Computed values

We ran LDA on Mg2PdIn (P4/mmm) (remark: doubtful: the cell and its end members may not have kept one structure) and found that its energy of mixing from Pd3In and Mg3In in the Pm-3m structure is -182.4 meV/atom.